Computed values

| crystal | space group | functional | result | observed |
|---|---|---|---|---|
| tetragonal AlPS₄ | P4̄2c | HSE06 with spin-orbit coupling | spin splitting at the conduction edge in HSE06 0.000 meV; band gap with spin-orbit coupling in HSE06 3.73 eV; spin splitting at the valence edge in HSE06 0.000 meV; linear coefficient of the valence edge's spin splitting in HSE06 0.01 eV Å; linear coefficient of the conduction edge's spin splitting in HSE06 0.00 eV Å; excess of the least direct gap over the band gap with spin-orbit coupling in HSE06 0.38 eV | - |
| BiAl4Sn3P4S20Br | P1 | HSE06 with spin-orbit coupling | spin splitting at the conduction edge in HSE06 280 meV; valley splitting of the valence edge in HSE06 0.000 meV; excess of the least direct gap over the band gap with spin-orbit coupling in HSE06 0.11 eV | - |
| alpha-CF₄ | - | HSE06 with spin-orbit coupling | spin splitting at the conduction edge in HSE06 0.000 meV; band gap with spin-orbit coupling in HSE06 11.81 eV; spin splitting at the valence edge in HSE06 0.000 meV; linear coefficient of the valence edge's spin splitting in HSE06 0.00 eV Å; linear coefficient of the conduction edge's spin splitting in HSE06 0.00 eV Å; excess of the least direct gap over the band gap with spin-orbit coupling in HSE06 0.05 eV | - |
| orthorhombic PbSnS₂ | Pmc2₁ | HSE06 with spin-orbit coupling | spin splitting at the conduction edge in HSE06 501 meV; band gap with spin-orbit coupling in HSE06 0.70 eV; spin splitting at the valence edge in HSE06 0.000 meV; linear coefficient of the valence edge's spin splitting in HSE06 0.05 eV Å; excess of the least direct gap over the band gap with spin-orbit coupling in HSE06 0.34 eV; valley splitting of the valence edge in HSE06 0.000 meV | PbSnS2 (Pnma): optical gap 1.05 eV |
| orthorhombic K₂CdPb | Cmcm | HSE06 with spin-orbit coupling | spin splitting at the conduction edge in HSE06 0.000 meV; band gap with spin-orbit coupling in HSE06 0.35 eV; spin splitting at the valence edge in HSE06 0.000 meV; linear coefficient of the valence edge's spin splitting in HSE06 0.00 eV Å; linear coefficient of the conduction edge's spin splitting in HSE06 0.00 eV Å; excess of the least direct gap over the band gap with spin-orbit coupling in HSE06 0.24 eV | - |